methylated a-SiO<sub>2</sub> (SiOCH model) with 2.8 Si-CH<sub>3</sub> and 1.4 OH per nm², reaction C-H* + RuO4 → C-(RuO4·H)* at a full inhibitor layer of butylphosphonic acid (bound by BuPO3H2 + OH* → PC4H10O3* + H2O; 0.7 per nm²), surface cell area 1.45 nm² / r2SCAN+rVV10 (remark: one patch of a glass that a learned potential made; the slab may have a lower form) / reacting H-O distance at the transition state: 1.17 Å / reacting O-C distance at the transition state: 2.31 Å / reacting C-H distance at the transition state: 1.41 Å
Cu<sub>2</sub>O(100) with a bridging OH density of 5.6 nm⁻², as a model of the native oxide on Cu, reaction Ru(EtCp)2 → C14H17Ru* + H* (by C-H scission, and then H2O leaves to the gas; Ru(EtCp)2 = bis(ethylcyclopentadienyl)ruthenium) at a full inhibitor layer of aniline (bound by aniline + OH* → C6H6N* + H2O; 4.2 per nm²), less one molecule per cell,, surface cell area 1.43 nm² / r2SCAN+rVV10 (remark: an unconfirmed saddle) / reacting H-O distance at the transition state: 1.30 Å / reacting C-Cu distance at the transition state: 1.94 Å / reacting C-H distance at the transition state: 1.38 Å / reacting O-Cu distance at the transition state: 2.73 Å
clean Ru(0001), reaction [C4H8O3P]H* + RuO4 → [C4H8O3P]ORuO2(OH)* at a full inhibitor layer of butylphosphonic acid (bound by BuPO3H2 → PC4H10O3* + ½ H2; 5.7 per nm²), surface cell area 1.57 nm² / r2SCAN+rVV10 (remark: the reference layer relaxed to a lower form) / reacting H-O distance at the transition state: 1.06 Å / reacting C-O distance at the transition state: 2.67 Å / reacting C-H distance at the transition state: 1.58 Å
amorphous Si3N4 with 4.3 NH2 and 4.3 NH per nm², reaction [C5H8O2]H* + RuO4 → [C5H8O2]ORuO2(OH)* at a full inhibitor layer of pivalic acid (bound by tBuCOOH + NH2* → C5H9O2* + NH3; 3.4 per nm²), 1.16 nm² cell / r2SCAN+rVV10 (remark: an unconfirmed saddle; one patch of a glass that a learned potential made; the slab has a lower form) / reacting H-O distance at the transition state: 1.11 Å / reacting C-O distance at the transition state: 2.26 Å / reacting C-H distance at the transition state: 1.50 Å
amorphous HfO<sub>2</sub> surface bearing 6.7 OH groups per nm², reaction O-H* + Hf(MeCp)2Me(OMe) → O-Hf(MeCp)2Me* + MeOH (Hf(MeCp)2Me(OMe) = methoxo(methyl)bis(methylcyclopentadienyl)hafnium) at a full inhibitor layer of aniline (bound by aniline + OH* → C6H6N* + H2O; 4.2 per nm²), less one molecule per cell,, surface cell area 1.19 nm² / r2SCAN+rVV10 (remark: a surface atom is drawn up, over an unknown barrier; an unconfirmed saddle; one patch of a glass that a learned potential made) / reacting H-O distance at the transition state (shorter of two): 1.20 Å / reacting H-O distance at the transition state (longer of two): 1.21 Å / reacting Hf-O distance at the transition state (shorter of two): 2.12 Å / reacting Hf-O distance at the transition state (longer of two): 2.41 Å
amorphous Ta2O5 with 4.7 OH per nm², reaction O-H* + MoO2Cl2 → O-MoOCl2(OH)* at a full inhibitor layer of bis(dimethylamino)dimethylsilane (bound by SiMe2(NMe2)2 + H* → SiC4H12N* + C2H7N; 3.1 per nm²), less one molecule per cell,, 1.27 nm² cell / r2SCAN+rVV10 (remark: one patch of a glass that a learned potential made; other bonds change too; the slab has a lower form) / reacting H-O distance at the transition state (shorter of two): 1.18 Å / reacting H-O distance at the transition state (longer of two): 1.25 Å / reacting Mo-O distance at the transition state: 2.11 Å
bare Cu(111), reaction [C6H8]H* + RuO4 → [C6H8]ORuO2(OH)* at a full inhibitor layer of 1-hexyne (bound by BuCCH → C6H9* + ½ H2; 6.1 per nm²), 1.48 nm² cell / r2SCAN+rVV10 (remark: an unconfirmed saddle) / reacting H-O distance at the transition state: 1.09 Å / reacting C-O distance at the transition state: 2.24 Å / reacting C-H distance at the transition state: 1.52 Å
amorphous Al<sub>2</sub>O<sub>3</sub> surface bearing 7.2 OH groups per nm², reaction O-H* + AlMe2(OiPr) → O-AlMe2* + iPrOH (AlMe2(OiPr) = isopropoxodimethylaluminium) at a full inhibitor layer of acetylacetone (enol) (bound by Hacac + OH* → C5H7O2* + H2O; 3.6 per nm²), surface cell area 1.11 nm² / r2SCAN+rVV10 (remark: one patch of a glass that a learned potential made; the slab has a lower form) / reacting H-O distance at the transition state (shorter of two): 1.20 Å / reacting H-O distance at the transition state (longer of two): 1.31 Å / reacting Al-O distance at the transition state (shortest of 3): 1.81 Å / reacting Al-O distance at the transition state (longest of 3): 3.19 Å